L12 Pd3Pt by EAM (force field) → energy of mixing from Pd and Pt in the Fm-3m structure 21.33 meV/atom
cubic PdPt3 [#221] by r2SCAN (remark: doubtful: it includes the strain energy of another functional's geometry) → energy of mixing from Pd and Pt in the Fm-3m structure -29.89 meV/atom